Simulation summary

At the HSE06 level, CrCo3 [Pm-3m] shows a calculated band gap Eg of 0.0 eV.